DFT results

tetragonal platinum thorium selenide (Pt2ThSe4) [I4_1/a] by r²SCAN+D4 -> crystallographic density D_x 9.70 g/cm³, formation energy ΔE_cp relative to the most competing phases 60 meV/atom
triclinic AlBa4La4N3O21Ti7 [P1] by r2SCAN -> ΔH_f -3.27 eV atom⁻¹
orthorhombic O6PbTaTlZr [Ama2] by HSE06 -> ΔH_f -2.41 eV atom⁻¹
hexagonal Dy-Cd-Ga compound DyCdGa [P-62m] by r2SCAN (remark: 4f moments left out) -> magnetization M 0.00 μB/atom
hexagonal Ag-Zn-Al compound AgZn2Al [P-6m2] by r2SCAN -> theoretical VBM–CBM gap 0.00 eV
LiCu2Si3P3S3 [P31m] by r2SCAN -> bulk elastic modulus 82 GPa
monoclinic KNa8O3S9V3 [P2_1] by HSE06 -> atomic volume 22.1 Å3/atom
tetragonal AgAl2AsTe2 [I-4m2], carriers: holes by a thermal average over PBEsol's bands (fitted to HSE06's, with spin-orbit coupling) -> hole conductivity effective mass (HSE06 bands) 0.514 m_e
orthorhombic Sc-Nb-Co compound Sc2NbCo2 [Immm] by r2SCAN -> atomic volume 16.9 Å3/atom
tetragonal silver tungsten selenide (Ag2WSe4) [I-42m] by HSE06 -> theoretical minimum direct energy gap 2.01 eV
Y3Pd7Au2 [P4/mmm] by r²SCAN+rVV10 -> shear modulus 67 GPa, modulus of elasticity in tension 175 GPa
tetragonal BeWO4 (beryllium tungstate) [I4_1/amd], temperature: 300, grain: 20 by r2SCAN -> r2SCAN BTE lattice thermal conductivity along c at 300 K 20.08 W/(m·K)
tetragonal Co-Ni compound Co8Ni [I4/mmm] by r2SCAN -> ΔH_f 0.01 eV atom⁻¹
hexagonal osmium technetium nitride (OsTc3N2) [P-6m2] by r2SCAN -> ΔH_f -0.04 eV atom⁻¹
orthorhombic PbSe (lead selenide) [Cmcm] by rev-vdW-DF2 -> theoretical minimum direct energy gap 0.73 eV; vs lab value: PbSe (rocksalt, Fm-3m): smallest direct gap = 0.29 eV (300 K, direct)
MoBO3 [Cmcm] by r²SCAN+U -> magnetization M 0.00 μB/atom